First-principles data

Re3Se4Te2 (P-3m1) | rVV10 | ΔHf 0.19 eV atom⁻¹
CuNO3 (R-3c) | MS0 | ΔHf -0.20 eV atom⁻¹
ordered SnMoS0.5Se3.5 (P3m1) | rev-vdW-DF2 (remark: doubtful: it includes the strain energy of another functional's geometry) | ΔHf -0.30 eV atom⁻¹
calcium metaphosphate (CaP2O6) (C2/m) | optPBE-vdW | ΔHf -2.46 eV atom⁻¹; vs expt.: CaP2O6 (amorphous): formation enthalpy = -587 kcal/mol (298 K, glassy)
HfPdCuSn (F-43m) | PET-MAD-S 1.6 (machine-learned potential) | ΔHf -0.45 eV atom⁻¹
In3AlN3As (Pmm2) | PET-OMat-S (machine-learned potential) | ΔHf -0.11 eV atom⁻¹
Ru3CdSiGe (I4/mmm) | DFT (PBEsol) | ΔHf -0.25 eV atom⁻¹
ordered Sn0.25Ge0.75S0.25Se0.75 (R3m) | DFT (LDA) (remark: doubtful: it includes the strain energy of another functional's geometry) | ΔHf -0.31 eV atom⁻¹
BaVZnF6 (P312) | WC | ΔHf -2.98 eV atom⁻¹
ZrMoS4 (Pmmn) | rVV10 | ΔHf -1.13 eV atom⁻¹
LaNi3Rh2 (Cmmm) | DFT (PBEsol) | ΔHf -0.32 eV atom⁻¹
Hf3InN4 (Pm-3m) | DFT (r2SCAN) | ΔHf -1.34 eV atom⁻¹
IrAsTe (Pmn21) | DFT (LDA) | ΔHf -0.28 eV atom⁻¹
SrCa2LiN (P4/mmm) | hybrid DFT (HSE06) (remark: doubtful: it includes the strain energy of another functional's geometry) | ΔHf -0.30 eV atom⁻¹
In5GaAs2Sb4 (C2) | DFT (r2SCAN) | ΔHf -0.27 eV atom⁻¹
W2V3 (Fmmm) | MACE-MPA-0 (machine-learned potential) | ΔHf -0.04 eV atom⁻¹
Mg2CuAlSe4 (I-42m) | AM05 | ΔHf -0.87 eV atom⁻¹
HfZr2S6 (C2/m) | DFT (LDA) (remark: doubtful: it includes the strain energy of another functional's geometry) | ΔHf -1.69 eV atom⁻¹
ordered K3AuI0.5Br1.5 (C2) | MS-B86bl (remark: doubtful: it includes the strain energy of another functional's geometry) | ΔHf -1.20 eV atom⁻¹
Al5N2P3 (R3m) | DFT (LDA) (remark: doubtful: it includes the strain energy of another functional's geometry) | ΔHf -0.72 eV atom⁻¹
Li2SnGeSe2S2 (Fmm2) | AM05 | ΔHf -0.69 eV atom⁻¹
A15 Mo3Ir | vdW-DF-C09 (remark: doubtful: it includes the strain energy of another functional's geometry) | ΔHf -0.09 eV atom⁻¹
Ag2SnTeO6 (R3) | hybrid DFT (HSE06) | ΔHf -0.91 eV atom⁻¹
La2NiSn (R3m) | DFT (r2SCAN) | ΔHf -0.46 eV atom⁻¹